DFT results

MoSe2, neutral selenium antisite on the molybdenum site in a sheet, 36-site supercell by optB88-vdW → ionization energy 5.22 eV
InSbSe3 (R3m), two-dimensional crystal, 2-layer stack by HSE (remark: doubtful) → ionization energy 6.21 eV
InGa4Sb5 (R3m), (11-20) surface, 6.6 Å film by RPBE → ionization energy 4.37 eV
LaTeF (P4/nmm), (100) surface, 10.6 Å film by LDA → ionization energy 4.52 eV